DFT results

At the r2SCAN+rVV10 level, the reaction O-MoCl4* + H2O + H2O → O-MoCl3(OH)* + HCl + H2O (co-reactant's ligand exchange; following O-H* + MoCl5 → O-MoCl4* + HCl; the grafted Mo is bonded to one O of the surface) on α-cristobalite SiO2(101) with 4.9 single silanols per nm² (1.63 nm² cell) (remark: this method missed its lab check on barriers; the saddle may be that of another motion) shows an E_a from an intermediate of 0.89 eV, a transition-state energy relative to the separated reactants of -0.81 eV, a reverse barrier from an intermediate of 0.47 eV and an E_a,overall incl. desorption (largest energy increase from any state to a later one) of 1.79 eV. According to G0W0@r2SCAN + r2SCAN relaxation energies, a substitutional C impurity at the Be site in bromellite (BeO) (remark: an unsure finite-size correction; the host's gap may be too narrow; not converged with the cell's size; not checked against measurements) has a (2−/3−) CTL above the VBM of 8.11 eV and a (3−/4−) CTL above the VBM of 8.79 eV. At the r2SCAN meta-GGA level, hydrogen interstitial defect in a-Ga-Zn-O, Ga/Zn = 1/1 (q = -1, hydroxyl, r(O–Ga) = 1.95 Å, r(O–Zn) = 2.05 Å, r(H···O) = 2.51 Å for the next-nearest O) (remark: a learned potential made the glass; this method's wavenumbers just missed their lab check) shows an O-H stretching frequency in the harmonic approximation of 3682 1/cm, an O–H distance of 0.970 angstrom and a Bader charge of H of 0.59 e. At the PBE0-D3(BJ)//ωB97X-D3(BJ) level, the gas-phase ion-pair formation e⁻ + Mo(MeCp)(CO)2 → Mo(CO)2⁺ + MeCp⁻ + e⁻ (remark: not checked against measurements) shows a thermodynamic threshold energy at 0 K of 9.80 eV.